DFT results

| crystal | symmetry | case | theory | energy of formation [eV per atom] | lab value |
|---|---|---|---|---|---|
| FeNbO₂F₄ | C2, monoclinic | - | r2SCAN+U+rVV10 | -2.9 | - |
| Na₂OsF₇ | P2₁/c, monoclinic | - | r2SCAN | -2.4 | - |
| GaSe (gallium selenide) | C2, monoclinic | - | vdW-DF-cx | -0.5 | GaSe (phase not stated): formation enthalpy = -161.2 kJ/mol, or -0.8354 eV/atom |
| Ta₄B₃ | Cmcm, orthorhombic | - | r2SCAN | -0.8 | - |
| GaNb₃N₆ | P1, triclinic | spin polarization neglected | r2SCAN | -0.9 | - |
| SrRu₂SiBi₂ | P4/nmm, tetragonal | - | r2SCAN | -0.4 | - |
| Ni3InP5 | Pm | - | r2SCAN+rVV10 | -0.4 | - |
| Y₂PtP₂S | Cm, monoclinic | - | r2SCAN+rVV10 | -1.5 | - |
| BiV2O6 | P-1 | - | r2SCAN+U | -2.1 | - |
| Ni₃P₂ | Cmcm, orthorhombic | spin polarization neglected | r2SCAN+rVV10 | -0.4 | - |
| Mg₃Ta₂N₄ | P3̄m1, trigonal | - | r2SCAN | -1.1 | - |
| GaF3 | R-3c | - | r2SCAN | -2.9 | formation enthalpy = -278 kcal/mol (single crystal, 298 K) |
| Pb₂Fe₂O₅ | Pbcn, orthorhombic | - | r2SCAN | -1.4 | - |
| SrW₂O₇ | P1, triclinic | - | r2SCAN | -2.6 | - |
| LuZrMnB₆ | Pmma, orthorhombic | - | r2SCAN | -0.8 | - |
| Cr₂VO₅ | Cm, monoclinic | - | r2SCAN+U | -2.2 | - |
| InNbO₃ | P2₁/c, monoclinic | - | r2SCAN | -2.3 | - |
| YC (yttrium monocarbide) | Pna2₁, orthorhombic | - | r2SCAN+rVV10 | -0.5 | - |
| Mn₃As | P4/nmm, tetragonal | - | r2SCAN+rVV10 | -0.3 | - |
| AgInO(AsO4) | P21/c | - | r2SCAN+rVV10 | -1.2 | - |
| Nb₇O₁₇ | P4̄m2, tetragonal | - | r2SCAN | -2.9 | - |
| TiRuTeO₇ | Pmn2₁, orthorhombic | - | r2SCAN+rVV10 | -1.6 | - |
| BiOF (bismuth oxyfluoride) | R3, rhombohedral | - | r2SCAN | -1.7 | - |
| SrI₂ (strontium iodide) | Pbca, orthorhombic | - | r2SCAN | -1.9 | formation enthalpy = -558.1 kJ/mol (298 K) |
| Mg₃Co₉Si₁₆O₃₉(CN)F₉ | P1, triclinic | - | r2SCAN+U+rVV10 | -2.7 | - |
| VO(NO3)2 | P4/ncc | - | r2SCAN+U+rVV10 | -0.9 | - |
| CuAlSnF₇ | P2₁2₁2₁, orthorhombic | - | r2SCAN+rVV10 | -2.8 | - |
| YBi₂SbTe₆ | Pm, monoclinic | - | r2SCAN+rVV10 | -0.6 | - |
| YRhZnSi | Pna21 | - | r2SCAN | -0.8 | - |
| ScIn₃Se₆ | P2₁/m, monoclinic | - | r2SCAN+rVV10 | -1.0 | - |
| In₂SnO₄ | P2₁/c, monoclinic | - | r2SCAN+rVV10 | -1.6 | - |
| Sc₃TiMnP₅ | Pm, monoclinic | - | r2SCAN+rVV10 | -1.4 | - |